DFT results

Compound & Symmetry & Theory & Remark & Average Fermi velocity [10⁵ m/s] \\
\hline
P₃Sb & Pm, No. 6 & LDA & doubtful & 4.627 \\
BiCd₂ & P6/mmm, No. 191 & GGA-PBE & - & 8.568 \\